Pt<sub>3</sub>GeSe<sub>5</sub> (Pnma, No. 62) by r²SCAN+rVV10 => magnetic moment 0.0 μB per atom
SmBiMoO<sub>5</sub> (P-1, No. 2) by r²SCAN+rVV10 (remark: 4f moments left out) => magnetic moment 0.0 μB per atom
Al2WO6 (Pbcn) by r²SCAN+U => magnetic moment 0.0 μB per atom
Cu<sub>2</sub>ZrRuO<sub>6</sub> (Ibca, No. 73) by r²SCAN+U => magnetic moment 0.0 μB per atom
Cr3ReO8 (P-3m1) by r2SCAN (remark: the magnetic order is undecided) => magnetic moment 0.0 μB per atom
Cr2Si (P-3m1) by r2SCAN (remark: the magnetic order is undecided) => magnetic moment 0.7 μB per atom
Sr<sub>9</sub>Mo<sub>7</sub>O<sub>24</sub> (R-3, No. 148) by r2SCAN => magnetic moment 0.1 μB per atom
NbMnAuSnSi (Cmc2<sub>1</sub>, No. 36) by r2SCAN (remark: the magnetic order is undecided) => magnetic moment 0.8 μB per atom
niobium dioxyfluoride (NbO<sub>2</sub>F) (Cmcm, No. 63) by r2SCAN => magnetic moment 0.0 μB per atom
Al<sub>3</sub>CO<sub>2</sub> (P3, No. 143) by r²SCAN+rVV10 => magnetic moment 0.0 μB per atom
Li4O3 (R3m) by r2SCAN (remark: the magnetic order is undecided) => magnetic moment 0.0 μB per atom
Ga<sub>6</sub>B (Pma2, No. 28) by r2SCAN => magnetic moment 0.0 μB per atom